| formula | symmetry | case | theory | remark | result | measured |
|---|---|---|---|---|---|---|
| ordered W₀.₅Mo₀.₅N | P3̄m1 | - | MACE-MPA-0 (machine-learned potential) | - | VRH shear modulus G 221.3 GPa; E_VRH 570.6 GPa; stiffness matrix element C11 727.0 GPa; stiffness matrix element C12 348.9 GPa; stiffness matrix element C13 242.9 GPa; stiffness matrix element C33 938.2 GPa | - |
| ordered Sn₀.₅Si₀.₅O₂ | P2₁2₁2 | - | r²SCAN+rVV10 | - | m_e* 0.29 m_e | - |
| InB₃P₄ | Amm2 | - | HSE06 | - | theoretical electronic band gap 0.00 eV | - |
| WMoSe2Te2 | P3m1 | +3% biaxial strain in the (0001) plane | rev-vdW-DF2 | - | unit cell dimension a 3.520 Å; cell length c 13.40 Å; volumetric mass density 8.002 g/cm³; average nearest-neighbor distance 2.635 Å; minimum first-shell coordination distance d_min of Se 2.581 Å; distance from selenium to the furthest atom in its first coordination sphere 2.585 Å | - |
| InGaS₃ | R3c | +1.6% equibiaxial strain in (0001) | PET-OMAD-S (machine-learned potential) | - | volume 20.3 Å³/atom | - |
| La₅ScO₉ | P3m1 | - | SevenNet-l3i5 (machine-learned potential) | - | softest optical mode frequency at q = 0 (negative if unstable) -78.12 cm⁻¹ | - |
| AgGaO₂ | P3m1 | - | PBE | - | unit cell dimension a 3.202 Å; cell length c 6.289 Å; volumetric mass density 6.231 g/cm³; average nearest-neighbor distance 1.960 Å | - |
| HfSiO4 | C2/m | - | PBE | doubtful: it includes the strain energy of another functional's geometry | E_form -3.03 eV/atom | HfSiO4 (hafnon (zircon structure), I41/amd): formation enthalpy = -2050.6 kJ/mol, or -3.5422 eV/atom (298 K, drop solution calorimetry) |
| Hf3TiO8 | Immm | +2.25% biaxial strain in the (001) plane | PBEsol | - | volume 12.3 Å³/atom | - |
| rock-salt GaN | Fm-3m | - | HSE06 | - | theoretical electronic band gap 1.89 eV | GaN (wurtzite, P63mc): band gap = 3.39 eV (298 K) |
| Sn₂SbCl | P6̄m2 | - | LDA | - | volume 28.9 Å³/atom | - |
| ordered Mg₀.₅Cd₀.₅Te | I4̄2d | - | PBEsol | - | volume 33.8 Å³/atom | - |